DFT results

Ru (P63/mmc), Al-F complex (substitutional Al and off-center substitutional F on two Ru sites), 96-site supercell, 1.86 Å apart, on lattice sites 2.65 Å apart, sharing 2 host neighbours, F beside 2 Ru | r2SCAN meta-GGA | change in relaxation volume upon pair formation: 0.0 Å3 | max. displacement of a matrix atom: 0.08 Å | q_Bader(Al): 2.06 e | shortest aluminum-ruthenium distance: 2.62 Å | displacement of Al from the ideal lattice site: 0.10 Å | q_Bader(F): -0.82 e
interstitial hydrogen in amorphous indium tungsten zinc oxide (In:W:Zn = 3:1:2), S4 (155-atom structural model) | DD-PBE0 + transition-state theory with r2SCAN prefactors (remark: a learned potential made the glass; the activation energy is too high, to judge by measurements on In-Ga-Zn oxides) | log10 D (cm²/s) at 100 °C, q = +1: -22.3 | log10 D (cm²/s) at 200 °C, q = +1: -18.1 | log10 D (cm²/s) at 300 °C, q = +1: -15.3 | log10 D (cm²/s) at 400 °C, q = +1: -13.4
Q³ α-cristobalite SiO2(101) surface (4.9 SiOH nm⁻²), band of the Si-O stretch of OH bonded to Si (mixed with the motion of the slab's own bonds; one mode per cell) at the reacting site after the step O-HfCl3* + H2 → O-HfHCl2* + HCl (earlier: HfCl4 binds at O-H and loses Cl as HCl), cell area 1.6 nm² | DFT (PBEsol) (remark: not checked against measurements; the product may have lower forms; rough, from few k-points) | per-cell infrared absorption intensity summed over x and y in the surface plane: 34 km/mol
amorphous Al2O3 between Mo(110) electrodes with 6.2 more O per nm², Al atom (bonded to 4 O at 1.76 to 2.04 Å and 1 N at 1.85 Å; bonded to the added N; 2.6 Å into the amorphous Al2O3 from the electrode's outer plane) at N on O's site (1.0 Å outside the electrode's outer plane) in a stack | LAK ΔSCF on r2SCAN geometries (remark: atoms' shifts narrowly missed their lab check; one small model of the interface; the stack has a lower, rebuilt form; includes a wider rearrangement of the stack; atoms move off their sites; the shift's zero is unsure by a few tenths of an eV; the frozen core made Al's shifts 12% off in test molecules) | Al 2p BE shift (reference: mean peak position in defect-free amorphous Al2O3, 3–5.5 Å from the metal): -1.19 eV